- amorphous InGaZnO4 quenched at 270 K/ps, Zn atom (bonded to 4 O; 2.93 Å from the defect) at an O vacancy holding one H (charge +1; as H on metal; the missing O was bonded to 1 In and 3 Zn; nearest metals Zn at 1.9 Å, Zn at 2.3 Å, In at 2.6 Å, Zn at 2.9 Å and Ga at 3.2 Å): HSE06 on r2SCAN geometries (remark: such values missed their lab check; a learned potential made the glass; includes a lasting rearrangement of the glass; the sign means little, as η is near 1) zinc-67 quadrupolar coupling C_Q 24.5 MHz
- amorphous In-Ga-Zn oxide (In:Ga:Zn = 1:3:2), Zn atom (bonded to 5 O; 3.23 Å from the defect) at interstitial H (charge -1; as H on metal; nearest metals Zn at 1.7 Å, In at 1.8 Å, Ga at 2.8 Å, In at 3.2 Å and Zn at 3.2 Å): HSE06 on r2SCAN geometries (remark: such values missed their lab check; a learned potential made the glass; the structure isn't a minimum in HSE06; usually not the lowest form at this charge) zinc-67 quadrupolar coupling C_Q -16.6 MHz
- a-InGaZnO (In:Ga:Zn = 1:3:6), Zn atom (bonded to 3 O; to 4 O without the defect; 2.33 Å from the defect) at an O vacancy holding one H (charge +1; as H on metal; the missing O was bonded to 1 Ga and 3 Zn; nearest metals Zn at 1.8 Å, Zn at 1.9 Å, Zn at 2.3 Å, Ga at 2.8 Å and Zn at 3.3 Å): r2SCAN meta-GGA (remark: such values missed their lab check; a learned potential made the glass) zinc-67 quadrupolar coupling C_Q 47.1 MHz, EFG asymmetry parameter η 0.11
- a-InGaZnO (In:Ga:Zn = 1:1:2), Zn atom (bonded to 4 O at 1.91 to 2.09 Å), defect-free, melt-quenched sample 3: HSE06 on r2SCAN geometries (remark: such values missed their lab check; a learned potential made the glass) zinc-67 quadrupolar coupling C_Q -23.4 MHz
- amorphous Ga-Zn-O with Ga:Zn = 1:5, Zn atom (bonded to 4 O; 3.81 Å from the defect) at interstitial H (charge -1; as a hydroxyl; nearest metals Zn at 2.4 Å, Zn at 2.4 Å, Zn at 2.6 Å, Zn at 2.6 Å and Zn at 2.7 Å): HSE06 on r2SCAN geometries (remark: such values missed their lab check; a learned potential made the glass; metals trap two of the electrons, and in HSE06 such forms are almost never as stable as charge +1; includes a lasting rearrangement of the glass) zinc-67 quadrupolar coupling C_Q 39.0 MHz
- amorphous In-Zn oxide (In:Zn = 1:3), Zn atom (bonded to 4 O; 2.66 Å from the defect) at interstitial H (charge +1; as a hydroxyl; nearest metals Zn at 2.3 Å, In at 2.5 Å, Zn at 2.7 Å, Zn at 2.7 Å and Zn at 2.8 Å): r2SCAN meta-GGA (remark: such values missed their lab check; a learned potential made the glass; includes a lasting rearrangement of the glass; the sign means little, as η is near 1) zinc-67 quadrupolar coupling C_Q -18.5 MHz, EFG asymmetry parameter η 0.95
- a-InGaZnO (In:Ga:Zn = 5:1:6), Zn atom (bonded to 5 O at 1.98 to 2.43 Å), defect-free, melt-quenched sample 2: LAK on r2SCAN geometries (remark: such values missed their lab check; a learned potential made the glass) zinc-67 quadrupolar coupling C_Q -16.3 MHz
- amorphous In-Ga-Zn oxide (In:Ga:Zn = 2:1:2), Zn atom (bonded to 4 O at 1.93 to 2.00 Å), defect-free, quenched sample 2: r2SCAN meta-GGA (remark: such values missed their lab check; a learned potential made the glass) zinc-67 quadrupolar coupling C_Q -8.4 MHz, EFG asymmetry parameter η 0.74